Calculated properties

| Crystal | Symmetry | Theory | Result |
|---|---|---|---|
| perovskite OsNaO<sub>3</sub> | - | r2SCAN with spin-orbit coupling | spin canting angle 1.87 degrees |
| MoLaO<sub>3</sub> | No. 62 | r2SCAN with spin-orbit coupling | spin canting angle 1.32 degrees; weak ferromagnetic moment per magnetic atom 0.056 Bohr magnetons |